Simulation summary

At the DFT (r2SCAN) level, YAl8 in I4/mmm shows a zz component of the Y electric-field-gradient tensor in its principal axis system of -1.19 ×10²¹ V/m² and an asymmetry parameter of the electric field gradient at Y of 0.00. At the r²SCAN+U level, CoCrO4 in I41md shows a zz component of the Co electric-field-gradient tensor in its principal axis system of -3.51 ×10²¹ V/m², an asymmetry parameter of the electric field gradient at Co of 0.46, a Co quadrupolar coupling magnitude of 35.6 MHz, a highest-frequency Co NQR line of 7.47 MHz, a zz component of the Cr electric-field-gradient tensor in its principal axis system of -5.86 ×10²¹ V/m² and an asymmetry parameter of the electric field gradient at Cr of 0.54. According to DFT (r2SCAN), Pb4MgTi2WO12 in I4/mmm has a zz component of the Ti electric-field-gradient tensor in its principal axis system of -0.94 ×10²¹ V/m², an asymmetry parameter of the electric field gradient at Ti of 0.00, a Ti quadrupolar coupling magnitude of 5.64 MHz, a highest-frequency Ti NQR line of 1.21 MHz, a zz component of the W electric-field-gradient tensor in its principal axis system of 20.6 ×10²¹ V/m² and an asymmetry parameter of the electric field gradient at W of 0.00. According to DFT (r2SCAN), Sr2Mg4InGe3 in P-4m2 has a zz component of the Sr electric-field-gradient tensor in its principal axis system of 2.73 ×10²¹ V/m², an asymmetry parameter of the electric field gradient at Sr of 0.52, a Sr quadrupolar coupling magnitude of 20.1 MHz, a highest-frequency Sr NQR line of 3.28 MHz, a zz component of the In electric-field-gradient tensor in its principal axis system of -20.7 ×10²¹ V/m² and an asymmetry parameter of the electric field gradient at In of 0.00. At the DFT (r2SCAN) level, Sc4Mg3Pd in P4/mmm shows a zz component of the Pd electric-field-gradient tensor in its principal axis system of -4.15 ×10²¹ V/m², an asymmetry parameter of the electric field gradient at Pd of 0.00, a Pd quadrupolar coupling magnitude of 66.3 MHz and a highest-frequency Pd NQR line of 19.9 MHz. At the r²SCAN+rVV10 level, C17H12ClNO2 in P-1 shows a zz component of the N electric-field-gradient tensor in its principal axis system of 3.84 ×10²¹ V/m², an asymmetry parameter of the electric field gradient at N of 0.93, a N quadrupolar coupling magnitude of 1.90 MHz, a highest-frequency N NQR line of 1.86 MHz, a zz component of the Cl electric-field-gradient tensor in its principal axis system of 35.0 ×10²¹ V/m² and an asymmetry parameter of the electric field gradient at Cl of 0.07. At the DFT (r2SCAN) level, LaOSe in Cmce shows a zz component of the La electric-field-gradient tensor in its principal axis system of 8.84 ×10²¹ V/m², an asymmetry parameter of the electric field gradient at La of 0.46, a La quadrupolar coupling magnitude of 44.0 MHz, a highest-frequency La NQR line of 9.23 MHz, a zz component of the O electric-field-gradient tensor in its principal axis system of 0.73 ×10²¹ V/m² and an asymmetry parameter of the electric field gradient at O of 0.88. At the r²SCAN+rVV10 level, Y4Sb2AsSe in P2/m shows a zz component of the As electric-field-gradient tensor in its principal axis system of -1.60 ×10²¹ V/m², an asymmetry parameter of the electric field gradient at As of 0.81, an As quadrupolar coupling magnitude of 12.0 MHz, a highest-frequency As NQR line of 6.63 MHz, a zz component of the Se electric-field-gradient tensor in its principal axis system of -2.40 ×10²¹ V/m² and an asymmetry parameter of the electric field gradient at Se of 0.63. At the DFT (r2SCAN) level, CoNiP in P4/nmm shows a zz component of the Co electric-field-gradient tensor in its principal axis system of -0.48 ×10²¹ V/m², an asymmetry parameter of the electric field gradient at Co of 0.00, a Co quadrupolar coupling magnitude of 4.85 MHz, a highest-frequency Co NQR line of 1.04 MHz, a zz component of the Ni electric-field-gradient tensor in its principal axis system of 2.11 ×10²¹ V/m² and an asymmetry parameter of the electric field gradient at Ni of 0.00. At the r²SCAN+rVV10 level, Ag2ICl2 in Immm shows a zz component of the Cl electric-field-gradient tensor in its principal axis system of -2.74 ×10²¹ V/m², an asymmetry parameter of the electric field gradient at Cl of 0.77, a Cl quadrupolar coupling magnitude of 5.41 MHz and a highest-frequency Cl NQR line of 2.96 MHz. According to DFT (r2SCAN), Li2NbO3 in C2/m has a zz component of the Nb electric-field-gradient tensor in its principal axis system of -2.05 ×10²¹ V/m², an asymmetry parameter of the electric field gradient at Nb of 0.45, a Nb quadrupolar coupling magnitude of 15.9 MHz and a highest-frequency Nb NQR line of 2.60 MHz. At the DFT (r2SCAN) level, ilmenite AgBiO3 shows a zz component of the Ag electric-field-gradient tensor in its principal axis system of 2.16 ×10²¹ V/m², an asymmetry parameter of the electric field gradient at Ag of 0.00, a zz component of the Bi electric-field-gradient tensor in its principal axis system of 12.3 ×10²¹ V/m², an asymmetry parameter of the electric field gradient at Bi of 0.00, a Bi quadrupolar coupling magnitude of 126 MHz and a highest-frequency Bi NQR line of 21.0 MHz. At the DFT (r2SCAN) level, Sc5P4S in I4/m shows a zz component of the P electric-field-gradient tensor in its principal axis system of -0.39 ×10²¹ V/m², an asymmetry parameter of the electric field gradient at P of 0.21, a zz component of the S electric-field-gradient tensor in its principal axis system of -0.24 ×10²¹ V/m², an asymmetry parameter of the electric field gradient at S of 0.00, a S quadrupolar coupling magnitude of 0.400 MHz and a highest-frequency S NQR line of 0.200 MHz. According to DFT (r2SCAN), Mg2Co5B4 in Fmmm has a zz component of the Mg electric-field-gradient tensor in its principal axis system of -0.69 ×10²¹ V/m², an asymmetry parameter of the electric field gradient at Mg of 0.43, a Mg quadrupolar coupling magnitude of 3.32 MHz, a highest-frequency Mg NQR line of 0.963 MHz, a zz component of the B electric-field-gradient tensor in its principal axis system of 1.12 ×10²¹ V/m² and an asymmetry parameter of the electric field gradient at B of 0.95. At the DFT (r2SCAN) level, Mn2Ni5Sn in Pbam shows a zz component of the Mn electric-field-gradient tensor in its principal axis system of -1.46 ×10²¹ V/m², an asymmetry parameter of the electric field gradient at Mn of 0.17, a Mn quadrupolar coupling magnitude of 11.7 MHz, a highest-frequency Mn NQR line of 3.49 MHz, a zz component of the Sn electric-field-gradient tensor in its principal axis system of -1.69 ×10²¹ V/m² and an asymmetry parameter of the electric field gradient at Sn of 0.32. At the r²SCAN+rVV10 level, vacancy-ordered double perovskite Rb2ZrCl6 in Fm-3m shows a zz component of the Rb electric-field-gradient tensor in its principal axis system of 0.00 ×10²¹ V/m², a zz component of the Zr electric-field-gradient tensor in its principal axis system of 0.00 ×10²¹ V/m², a zz component of the Cl electric-field-gradient tensor in its principal axis system of 3.80 ×10²¹ V/m², an asymmetry parameter of the electric field gradient at Cl of 0.00, a Cl quadrupolar coupling magnitude of 7.51 MHz and a highest-frequency Cl NQR line of 3.76 MHz.